With optB88-vdW, we obtain for ZrCl4 in P2/c a formation energy of -2.12 eV/atom. When it is measured, the formation enthalpy is -2.0325 eV/atom (polycrystal, 298.15 K, chlorination calorimetry). Calculations on monoclinic ordered PtS0.5Se1.5 in P2/m with DFT-LDA yield a formation energy of -0.40 eV/atom. With DFT-LDA, we obtain for cubic BiI in F-43m (remark: doubtful: it includes the strain energy of another functional's geometry) a formation energy of 0.37 eV/atom. In the lab, BiI (C2/m) shows a formation enthalpy of -13.33 kcal/mol (298 K). With MACE-MPA-0 (machine-learned potential), we obtain for hexagonal Be3SrO4 in P-62c a formation energy of -2.89 eV/atom. With SCAN, we obtain for Ga4PAs2Sb in P1 (P1 order with 60% unlike pairs) (remark: doubtful: it includes the strain energy of another functional's geometry) a formation energy of -0.31 eV/atom. With DFT-LDA, we obtain for LaYSc2O6 in P-3m1 a formation energy of -3.88 eV/atom. With PET-OMAD-S (machine-learned potential), we obtain for orthorhombic ordered Hf0.5Zr0.5Si in Cmmm a formation energy of -0.58 eV/atom. With GGA-PBEsol, we obtain for tetragonal SnCaO2S in P4/mmm a formation energy of -1.59 eV/atom. Calculations on Mg2AlTaO6 in Fm-3m with GGA-PBE (remark: doubtful: it includes the strain energy of another functional's geometry) yield a formation energy of -2.42 eV/atom. With optB86b-vdW, we obtain for Pd2IrNiGe2 in P-6m2 (remark: doubtful: it includes the strain energy of another functional's geometry) a formation energy of -0.27 eV/atom. With SevenNet-l3i5 (machine-learned potential), we obtain for cubic ordered InSb0.25P0.75 in P-43m a formation energy of -0.18 eV/atom. With GGA-PBE, we obtain for hexagonal WVSe4 in P-6m2 (remark: doubtful: it includes the strain energy of another functional's geometry) a formation energy of -0.60 eV/atom. Calculations on hexagonal SnPb3Gd5 in P6_3/mcm with PBE+U yield a formation energy of -0.56 eV/atom. With GGA-PBE, we obtain for rhombohedral ordered Hg0.5Mg0.5CO3 in R-3 a formation energy of -1.52 eV/atom. Calculations on rhombohedral perovskite RbGeI3 with DFT-LDA (remark: doubtful) yield a formation energy of -1.12 eV/atom. With GGA-PBE, we obtain for tetragonal AlAg2Ru2As in P4mm (remark: doubtful: it includes the strain energy of another functional's geometry) a formation energy of 0.06 eV/atom. With LAK, we obtain for tetragonal ZrHf2O6 in I4/mmm (remark: doubtful: it includes the strain energy of another functional's geometry) a formation energy of -3.81 eV/atom. Calculations on cubic Sn16Co7Zr6 in Fm-3m with GGA-PBE yield a formation energy of -0.06 eV/atom. Calculations on a nanosheet of HfSeTe with GGA-PBEsol yield a formation energy of -1.04 eV/atom. Calculations on rhombohedral Sc2BiTiO6 in R32 with DFT-LDA (remark: doubtful: it includes the strain energy of another functional's geometry) yield a formation energy of -2.90 eV/atom. Calculations on cubic perovskite SrCsF3 with GGA-PBEsol yield a formation energy of -3.42 eV/atom. Calculations on Gd3Nd2Sb3 in P63/mcm with PBE+U yield a formation energy of -0.93 eV/atom. Calculations on orthorhombic CaPI in Fmmm with GGA-PBE yield a formation energy of -0.79 eV/atom. Calculations on trigonal Ti2PbSiO8 in P3m1 with GGA-PBEsol yield a formation energy of -2.28 eV/atom. With GGA-PBEsol, we obtain for monoclinic NbRuN2 in P2/m (remark: doubtful: it includes the strain energy of another functional's geometry) a formation energy of -0.57 eV/atom. With GGA-PBE, we obtain for hexagonal Sn4Co8Sm3 in P6_3mc a formation energy of -0.29 eV/atom. Calculations on tetragonal Al2Ni9Nb in P4/mmm with rSCAN (remark: doubtful: it includes the strain energy of another functional's geometry) yield a formation energy of -0.40 eV/atom. With MACE-MPA-0+D3(BJ) (machine-learned potential), we obtain for orthorhombic MgPbBr2I2 in Pmm2 (remark: doubtful: it relaxed to a cell whose proportions differ from the given one's by over 8%) a formation energy of -1.18 eV/atom. Calculations on LiFeF4 in Cmmm with LAK (remark: not the ground state; doubtful: it includes the strain energy of another functional's geometry) yield a formation energy of -2.95 eV/atom. Calculations on GeSiO4 in P63 with GGA-PBEsol yield a formation energy of -2.26 eV/atom. With SevenNet-0 (machine-learned potential), we obtain for tetragonal ordered Ba0.5Sr0.5HfO3 in I-42m a formation energy of -3.41 eV/atom. With GGA-PBEsol, we obtain for trigonal NbHf2O6 in P-3m1 a formation energy of -3.21 eV/atom.